DFT results

## wurtzite AlN [P63mc], Ir on Al's site
hybrid DFT (HSE06) results
distance between Ir and its nearest neighbor N in the -1 charge state: 2.10 Å
off-center distance of the Ir dopant, charge state -1: 0.13 Å
distance between Ir and its nearest neighbor N in the -2 charge state: 2.03 Å
off-center distance of the Ir dopant, charge state -2: 0.46 Å
distance between Ir and its nearest neighbor N in the -3 charge state: 2.07 Å
off-center distance of the Ir dopant, charge state -3: 0.54 Å

## wurtzite GaN [P63mc, #186], Ir atom occupying a Ga lattice site (Ir_Ga)
hybrid DFT (HSE06) results
distance between Ir and its nearest neighbor N in the +2 charge state: 1.91 Å
off-center distance of the Ir dopant, charge state +2: 0.08 Å
distance between Ir and its nearest neighbor N in the +1 charge state: 1.97 Å
off-center distance of the Ir dopant, charge state +1: 0.11 Å
distance between Ir and its nearest neighbor N in the 0 charge state: 2.03 Å
off-center distance of the Ir dopant, charge state 0: 0.01 Å

## hexagonal BN, Ir atom occupying a B lattice site (Ir_B)
hybrid DFT (HSE06) results
distance between Ir and its nearest neighbor N in the +2 charge state: 1.85 Å
off-center distance of the Ir dopant, charge state +2: 1.14 Å
distance between Ir and its nearest neighbor N in the +1 charge state: 1.88 Å
off-center distance of the Ir dopant, charge state +1: 1.19 Å
distance between Ir and its nearest neighbor N in the 0 charge state: 1.94 Å
off-center distance of the Ir dopant, charge state 0: 1.28 Å

## sinoite (Si2ON2), Ir atom occupying a Si lattice site (Ir_Si)
DFT (r2SCAN) results
remark: this charge state isn't settled
distance between Ir and its nearest neighbor N in the -1 charge state: 2.01 Å
off-center distance of the Ir dopant, charge state -1: 0.44 Å